| Compound | System | Functional | Remark | Log10 of the rate constant of crossing the barrier in s⁻¹ (from the adsorbed state, 800 °C) | Log10 of the rate constant of crossing the barrier in s⁻¹ (from the adsorbed state, 1000 °C) |
|---|---|---|---|---|---|
| otherwise Cl-covered Si(001)-2×1 | reaction Si2H6(g) → SiH3* + SiH3* (dissociative adsorption) at the two atoms of one dimer (bare Si and bare Si), 2.36 nm² cell | transition-state theory on r2SCAN+rVV10 | this method missed its lab check on barriers | 9.8 | 10.1 |